{"compound": "amorphous InGaZnO4", "system": "In atom (bonded to 6 O; 3.75 Å from the defect) at an O vacancy (charge 0; the missing O was bonded to 3 In and 1 Ga; nearest metals Ga at 1.8 Å, In at 2.0 Å, In at 2.3 Å, In at 2.6 Å and Ga at 3.6 Å)", "method": "LAK on r2SCAN geometries", "remark": "such values missed their lab check, which had only other elements; a learned potential made the glass; it may ionize in a larger cell", "¹¹⁵In quadrupolar coupling constant C_Q [MHz]": 150}